Simulation summary

KNaIn2IBr3 (Pm)
functional: SCAN
remark: doubtful: it includes the strain energy of another functional's geometry
energy of mixing from KNaIn2I4 and KNaIn2Br4 in the P2/m structure: 0.928 meV/atom

ordered K0.5Na0.5InIBr (#10)
functional: HSE06
remark: doubtful: the cell and its end members may not have kept one structure
energy of mixing from KNaIn2I4 and KNaIn2Br4 in the P2/m structure: 8.363 meV/atom